MgTe in F-43m
functional: DFT (PBEsol)
relative energy vs. the R3m polymorph: 0.72 meV/atom

cubic GeTe in Fm-3m
functional: HSE06 hybrid DFT
remark: doubtful: it includes the strain energy of another functional's geometry
relative energy vs. the R3m polymorph: 34.89 meV/atom

hexagonal AlTe in P6_3/mmc, #194
functional: HSE06+D3(BJ)
remark: doubtful: it includes the strain energy of another functional's geometry
relative energy vs. the R3m polymorph: 145.6 meV/atom

tetragonal ordered Mg0.5Zn0.5S in P-4m2, #115
functional: WC
remark: doubtful: it includes the strain energy of another functional's geometry
relative energy vs. the R3m polymorph: -4.04 meV/atom

2H-GeC
functional: r2SCAN meta-GGA
relative energy vs. the R3m polymorph: 4.33 meV/atom

NaCl-type InSe
functional: rVV10
remark: doubtful
relative energy vs. the R3m polymorph: 25.17 meV/atom

Nb2GaC in R-3m
functional: PET-OMAD-S (machine-learned potential)
relative energy vs. the R3m polymorph: 37.91 meV/atom

trigonal ordered Cd0.5Zn0.5Te in P3m1, #156
functional: DFT (PBEsol)
relative energy vs. the R3m polymorph: 4.74 meV/atom

ZnHOF in Pmn21
functional: DFT-LDA
remark: doubtful: it includes the strain energy of another functional's geometry
relative energy vs. the R3m polymorph: -5.95 meV/atom

Te2Se in Pnnm
functional: DFT-LDA
remark: doubtful: it includes the strain energy of another functional's geometry
relative energy vs. the R3m polymorph: 82.76 meV/atom

rhombohedral V2GaC in R-3m, #166
functional: HSE06 hybrid DFT
remark: doubtful: it includes the strain energy of another functional's geometry
relative energy vs. the R3m polymorph: 70.43 meV/atom

Mo2GaC in P-6m2
functional: HSE06 hybrid DFT
remark: doubtful: it includes the strain energy of another functional's geometry
relative energy vs. the R3m polymorph: 77.54 meV/atom

trigonal BS in P-3m1, #164
functional: mBEEF
remark: doubtful: it includes the strain energy of another functional's geometry
relative energy vs. the R3m polymorph: -7.02 meV/atom